## TiN(100) (clean surface), reaction RuO4 → RuO3* + O* at a full inhibitor layer of 2,2,6,6-tetramethyl-3,5-heptanedione (enol) (bound by Hthd → C11H19O2* + ½ H2; 1.7 per nm²), 10 Pa gas pressure, 1.78 nm² cell
transition-state theory on optB88-vdW//r2SCAN+rVV10 results
remark: not checked against measurements; from a constrained structure, not a true saddle; its electronic state is in doubt; no saddle was found; other bonds change too; with estimated vibrations
base-10 logarithm of the per-site net rate in s⁻¹ at 150 °C, assuming no competing reactions: 4.3
base-10 logarithm of the per-site net rate in s⁻¹ at 250 °C, assuming no competing reactions: 4.3
base-10 logarithm of the per-site net rate in s⁻¹ at 350 °C, assuming no competing reactions: 4.2

## amorphous Al2O3 with 7.2 OH per nm², reaction O-H* + MoO2Cl2 → O-MoO2Cl* + HCl at a full inhibitor layer of pinacolborane (bound by HBpin + H* → BC6H12O2* + H2; 2.7 per nm²), 1.11 nm² cell
HSE06-D3(BJ)//r2SCAN+rVV10 results
remark: not checked against measurements; one patch of a glass that a learned potential made; the slab has a lower form
reaction energy before product desorption, relative to the separated reactants: -0.04 eV
energy of the separated products relative to the separated reactants: 0.00 eV

## NH$_2$-terminated α-cristobalite SiO$_2$(101) (4.9 NH$_2$/nm²), reaction N-H* + Hf(MeCp)2Me(OMe) → N-Hf(MeCp)2Me* + MeOH (Hf(MeCp)2Me(OMe) = methoxo(methyl)bis(methylcyclopentadienyl)hafnium), 10 Pa gas pressure, 1.63 nm² cell
transition-state theory on r2SCAN+rVV10 results
remark: this method missed its lab check on sticking probabilities; the slab has a lower form; the surface is metastable, as it has a lower form
Arrhenius activation energy for reaction from the adsorbed state (250 °C): 1.16 eV
log10 of the prefactor of the reaction from the adsorbed state in s⁻¹ at 250 °C: 10.0
log10 k$_{fwd}$ (k$_{fwd}$ in s⁻¹, adsorbed reactant) at 250 °C: -1.2
log10 k$_r$ (reverse reaction, k$_r$ in s⁻¹) at 250 °C: 12.9
log10 of the reaction probability per surface collision at 250 °C: -11.6

## OH-terminated wz-CoO(0001), 5.7 bridge-bonded OH per nm², a model for cobalt's native oxide, H2O adsorbed on a full inhibitor layer of (dimethylamino)trimethylsilane (bound by SiMe3(NMe2) + H* → SiC3H9* + C2H7N; 2.8 per nm²), 1.40 nm² periodic slab model
transition-state theory on rev-vdW-DF2//r2SCAN+rVV10 results
remark: r2SCAN+rVV10 missed its lab check on layers' densities and losses; includes a rearrangement of the surface; this method nearly closes the oxide's gap
decadic logarithm of the molecular desorption rate constant in s⁻¹ at 150 °C: 12.7

## amorphous MoO3 with 4.1 OH per nm² (a model of molybdenum's native oxide), reaction O-H* + RuCp2 → O-Ru(C5H5)* + CpH (RuCp2 = bis(cyclopentadienyl)ruthenium), 1.46 nm² cell
r2SCAN+rVV10 results
remark: this method missed its lab check on barriers; a structure isn't fully relaxed; an electron probably moves on adsorption; from a constrained structure, not a true saddle; its electronic state is in doubt; one patch of a glass that a learned potential made; the adsorbed molecule is an ion
activation energy from the adsorbed state: 2.19 eV

## a-HfO$_2$ with 6.7 F/nm², tricarbonyl(trimethylenemethane)ruthenium adsorbed, 1.19 nm² periodic slab model
r2SCAN+rVV10 results
remark: not checked against measurements; one patch of a glass that a learned potential made; the slab has a lower form
energy change on adsorption of the intact molecule (negative if bound): -1.08 eV

## bare Ru(0001) slab, tricarbonyl(trimethylenemethane)ruthenium adsorbed on a full inhibitor layer of imidazole (bound by imidazole → C3H3N2* + ½ H2; 4.4 per nm²), 10 Pa gas pressure, 1.57 nm² cell
transition-state theory on r2SCAN+rVV10 results
remark: not checked against measurements; with estimated vibrations
log10 of the equilibrium fractional coverage of the molecular (non-dissociated) precursor state at 250 °C, ignoring its reactions: -8.3

## Cl-passivated Si(100)-2×1 with each dimer atom bonded to one Cl, reaction Cl* + Si3H8 → SiH3* + SiH2(SiH3)Cl, 10 Pa gas pressure, 1.18 nm² cell
transition-state theory on HSE06-D3(BJ)//r2SCAN+rVV10 results
remark: r2SCAN+rVV10 missed its lab check on sticking probabilities; a higher saddle may lie on the way; a lower path may exist; other bonds change too; the saddle covers only part of the step
base-10 logarithm of the per-site net rate in s⁻¹ at 150 °C, assuming no competing reactions: -16.4
base-10 logarithm of the per-site net rate in s⁻¹ at 250 °C, assuming no competing reactions: -13.6
base-10 logarithm of the per-site net rate in s⁻¹ at 350 °C, assuming no competing reactions: -11.6
base-10 logarithm of the per-site net rate in s⁻¹ at 450 °C, assuming no competing reactions: -10.2